Simulation summary

* β-Si3N4(0001) with 6.0 NH2 and 6.0 NH per nm², band of the bend of NH bonded to two Si (the 3rd highest in wavenumber of 4 such; one mode per cell) at the reacting site after the step N-H* + Si(nPr)Cl3 → N-Si(nPr)Cl2* + HCl, 1.5 nm² cell: r2SCAN+rVV10 (remark: not checked against measurements; the product may have lower forms) absolute IR intensity A per cell (E-field perpendicular to the surface) 6.0 km/mol
* bixbyite In₂O₃, Be substituting for In, charge -1, on the In site with 6 O at 2.13 to 2.23 Å, atom: In with 6 O at 2.09 to 2.23 Å, 4.1 Å from the defect: HSE06 ΔSCF on r2SCAN geometries (remark: such values missed their lab check, which had only other elements) In 3d core-level shift relative to the same site in the perfect crystal -0.73 eV, In 3d XPS chemical shift vs. the mean of all indium sites in the defect-free crystal -0.78 eV
* gas-phase dissociative electron attachment e⁻ + GaCl3(NCMe) → GaCl2(NCMe) + Cl⁻, NCMe: acetonitrile: PBE0-D3(BJ)//ωB97X-D3(BJ) (remark: not checked against measurements) thermodynamic threshold (T = 0 K) 0.85 eV
* 4H-CSi, P substituting for Si next to a C interstitial, 4H polytype, charge +1, spin 1, on the hexagonal site of Si, about Cs symmetry, nucleus: C with 1 C at 1.36 Å and 2 Si at 1.79 Å, part of the defect and with the most spin: HSE06 hybrid DFT smallest-magnitude principal component of the carbon-13 HFC tensor -0.15 MHz, middle principal component of the carbon-13 HFC tensor (ordered by magnitude) -15.1 MHz, largest-magnitude principal value of the ¹³C hyperfine tensor 75.3 MHz, core contribution to A_iso(¹³C) -40.3 MHz
* cubic Y2O3 [Ia-3], Mn on Y's site, on the 8a site with 6 O neighbours at a mean 2.28 Å, in the growth that favours it most, with chemical potentials relative to the elements of -0.56 eV for Mn and -4.59 eV for Y: r2SCAN with HSE06 band edges (remark: the defect may not keep this charge in a larger cell; not checked against measurements) defect formation energy at the valence band maximum (q = +2) -0.88 eV
* extra hydrogen atom in an interstitial position near the boundary between HfO₂/SiO₂ and the (001) face of Si₀.₇₅Ge₀.₂₅ strained to match silicon, 1.0 Å into the Si0.75Ge0.25 from interface 1, the upper (001) face of Si0.75Ge0.25 against SiO2, bonded to 2 Si at charge +1, bonded to 1 Si at charge -1: r2SCAN meta-GGA (remark: one site in one model; shallow levels aren't counted; probably a metastable form; its depth differs with its charge) stable defect charge at EF − EV = 0, with EV that of Si₀.₇₅Ge₀.₂₅ 1 e, stable charge state for the Fermi level at the Si₀.₇₅Ge₀.₂₅ conduction band minimum -1 e
* the aqueous conversion of [WO(O2)(OH)2(H2O)2] (distorted pentagonal bipyramidal, singlet, ligand bound by 2 O) to [WO(O2)(OH)2(H2O)] (octahedral, singlet, ligand bound by 2 O), balanced by liquid water; ligand, in any protonation state: peroxide: PBE0-D3(BJ)/SMD//B3LYP-D4 with no outer waters (remark: not checked against measurements) change in standard Gibbs free energy at 25 °C -1.8 kJ/mol
* aqueous cleavage of the Si-Si bond of Si(SiH3)(PH2)(OH)-SiH3 (a cluster model of silicon with phosphorus) by HF, associative pathway, 3 additional explicit waters, etchant concentration 1 mol/L: ωB97M-V/SMD//B3LYP-D4 (remark: this method missed its lab check) ΔE‡_elec(gas) contribution to ΔG‡ (25 °C) 62.6 kJ/mol, implicit solvation term in ΔG‡ (25 °C) -26.6 kJ/mol, ZPE contribution to ΔG‡ at 25 °C 5.5 kJ/mol, thermal enthalpy component of the free energy barrier at 25 °C -0.6 kJ/mol, −TΔS contribution to ΔG‡ at 25 °C 51.9 kJ/mol
* HfO₄Si [I4₁/amd], Al substituting for Si, best-case growth conditions for incorporation, μ_Al = -6.62 eV and μ_Si = -7.1 eV with the elemental standard states as zero: r2SCAN with HSE06 band edges (remark: not checked against measurements) defect formation energy at the valence band maximum (q = -1) 3.44 eV, defect formation enthalpy with the Fermi energy at midgap -0.18 eV
* gas-phase reaction [Hf(OMe)4]2 → 2 Hf(OMe)4: a collision-limit estimate on PBE0-D3(BJ) (remark: not checked against measurements) log10 of the upper limit to the high-pressure-limit rate constant (s⁻¹) at 200 °C 4.1, log10 of the upper limit to the high-pressure-limit rate constant (s⁻¹) at 300 °C 6.5, log10 of the upper limit to the high-pressure-limit rate constant (s⁻¹) at 400 °C 8.2
* perovskite SrTiO3 with 1 La for Sr and 1 Al for Ti in 4 formula units, lowest arrangement found, (111) film at -2% biaxial strain, space group P1, pseudocubic axes a ≤ b ≤ c, single domain at 0 K and fixed strain: r2SCAN+rVV10 with its own Born charges and ε∞ (remark: this method missed its lab check; for one orientation of the dopants; the cell is polar, so this may be a frozen ferroelectric's response; omits the quantum motion that keeps real SrTiO3 non-polar) static dielectric tensor component εaa 56.7, total (electronic + ionic) dielectric constant along b 86.6, static relative permittivity along the c axis 43.4
* the reaction SiBr3Cl* → SiBr2Cl* + Br* on Si-terminated tetragonal MoSi2(112): RPBE//rev-vdW-DF2 (remark: not checked against measurements) reaction energy at infinite separation of the adsorbed species -1.51 eV
* β-Ga₂O₃ [C2/m], Li substituting for Ga, at the Ga site with 6 O neighbors (average distance 2.00 Å), spin moment 1 μB in the -1 charge state and 0 μB in the -2 charge state, with the -1 charge state in a metastable structure: DD-r2SCAN (remark: the carrier changes its orbital on the way; such barriers missed their lab check, and real ones can be far lower) classical electron capture barrier at charge -1 from the configuration coordinate diagram 0.70 eV, Marcus activation energy for electron capture by the defect in charge state -1 0.94 eV
* aqueous cleavage of the Ge-Ge bond of GeH2(GeH3)-GeH3 (a cluster model of germanium) by water (helped by ethylenediamine), 3 extra explicit H2O, [etchant] = 1 M, direct route, no adduct: r2SCAN-D4/SMD//B3LYP-D4 (remark: this method missed its lab check) G_rel of the reactant complex (RC) at 25 °C, with the infinitely separated reactants set to zero 24.3 kJ/mol, Gibbs free energy change from the separated reactants to the bond-cleaved intermediate bearing a new group on the central atom at 25 °C 101.0 kJ/mol, TS2 free energy referenced to the free reactants (H-transfer step, T = 25 °C) 112.1 kJ/mol, G_rel of the product complex (25 °C, reference: infinitely separated reactants) 42.2 kJ/mol
* two-atom system of uncharged Ti and As in free space, lowest electronic state found, relative to the separated-atom limit: scalar-relativistic PBE0 (remark: not checked against measurements) V(r = 1.2 Å) 43.74 eV, V(r = 1.3 Å) 28.00 eV, V(r = 1.4 Å) 17.44 eV, V(r = 1.5 Å) 10.53 eV, V(r = 1.6 Å) 5.873 eV, V(r = 1.8 Å) 0.346 eV
* gas-phase oxidative addition of SiH₂Cl₂ to Ru(CO)₄ to form Ru(SiH₂Cl)Cl(CO)₄: PW6B95-D3(BJ)//ωB97X-D3(BJ) (remark: the same calculation in ωB97M-V missed its lab check on activation energies) 298 K activation enthalpy for the singlet channel measured from the separated-reactant asymptote 2.1 kJ/mol
* amorphous SiO₂ bearing 4.1 OH groups per square nanometer, N atom (in a molecule with no bond to the surface; bonded to 2 C and Si; accepting an H bond from O) of intact adsorbed SiMe3(NMe2), adsorbed at a surface density of 0.69 × 10¹⁴ per cm²: PBEsol ΔSCF on r2SCAN+rVV10 geometries (remark: its lab check passed, but had no case like this; one small patch, and a learned potential made the glass; the surface is metastable, as it has a lower form) binding energy Eb of the nitrogen 1s level with respect to the vacuum level of the surface without adsorbates (calibrated to one measured line) 404.62 eV
* Si-O bond breaking by HCl(aq) in SiO₂ modeled as a Si(OSiH₃)F₂-OSiH₃ cluster, with 3 extra water molecules treated explicitly, 1 mol L⁻¹ preassembled etchant, via an associative pathway: ωB97M-V/SMD//B3LYP-D4 (remark: this method missed its lab check) ΔG‡(25 °C, largest rise from reactants or any earlier minimum) 89.6 kJ/mol, log10 of the pseudo-first-order Eyring rate constant per bond in s⁻¹ at 25 °C and 1 mol/L preassociated etchant -2.9
* Cl* on Si(100)-(2×1) (1 OH + 1 H per dimer, all OH on the same side of the row), adsorbate surface density 0.85 × 10¹⁸ m⁻²: r2SCAN+rVV10 (remark: not checked against measurements; a bond of the surface opens) Ead (negative values indicate attraction to the surface) -2.21 eV, energy of adsorption from half an isolated Cl₂ molecule -0.90 eV
* the C11b WSi2(110) / about 10 Å of melt-quenched TiN / C11b WSi2(110) junction, the lowest in energy of 3 small samples, listed from the bottom up, close-packed rows parallel: LAK + Landauer transport (remark: the same calculation in r2SCAN missed its lab check on sharp joins of pure metals; a learned potential made the glass; sensitive to the cell, as the crystal has few channels) ASR (area-specific resistance) 14.9 fΩ m², mean electron reflection probability 65.8 %, Landauer G/A 0.04400 ×10¹⁵ S/m²
* the reaction Pt(CH3)2(CO)2* → Pt(CH3)2(CO)* + CO* on Si-terminated PtSi(011) (axes b < a < c): optB88-vdW//rev-vdW-DF2 (remark: the same calculation in rev-vdW-DF2 missed its lab check; it probably has a faster way to split) ETS − EIS, with the adsorbed reactant as initial state 0.61 eV, transition-state energy relative to the gas-phase reactant -0.83 eV
* two-atom system of uncharged Nb and In in free space, lowest electronic state found, relative to the separated-atom limit: scalar-relativistic r2SCAN (remark: not checked against measurements) V(r = 0.8 Å) 583.0 eV, V(r = 0.9 Å) 355.9 eV, V(r = 1 Å) 226.4 eV, V(r = 1.1 Å) 148.8 eV, V(r = 1.2 Å) 99.84 eV, V(r = 1.3 Å) 67.43 eV
* Cl⁻ + TiBr₃⁺ ion-pair channel of gas-phase TiClBr₃ under electron impact: CCSD(T)//ωB97X-D3(BJ) (remark: not checked against measurements; some of this molecule's thresholds have a large triples correction) thermodynamic threshold (T = 0 K) 8.99 eV
* clean (110) facet of Mo, tricarbonyl(trimethylenemethane)ruthenium adsorbed on a full inhibitor layer of trimethoxy(propyl)silane (bound by Si(nPr)(OMe)3 → SiC5H13O2* + CH2O* + ½ H2; 2.0 per nm²), 1.54 nm² of surface per supercell: transition-state theory on r2SCAN+rVV10 (remark: not checked against measurements; with estimated vibrations) molecular desorption activation energy from the local Arrhenius slope at 250 °C 0.57 eV, log10 of the frequency factor for molecular desorption in s⁻¹ at 250 °C 17.6, log10 of the first-order rate constant for molecular desorption in s⁻¹ at 150 °C 10.7, log10 of the first-order rate constant for molecular desorption in s⁻¹ at 250 °C 12.0, log10 of the first-order rate constant for molecular desorption in s⁻¹ at 350 °C 12.9